According to PBE, GeSi2Sn in P3m1 (under biaxial strain of +3% in the (0001) plane, other dimensions fixed) has a mean distance to the nearest neighbour of 2.526 Å, a shortest distance from Ge to its first shell of neighbours of 2.466 Å and a longest distance from Ge to its first shell of neighbours of 2.558 Å.

At the PBEsol level, ScNbSn4 in I422 (+1.5% biaxial strain in the (110) plane) shows a volume of 23.4 Å³/atom.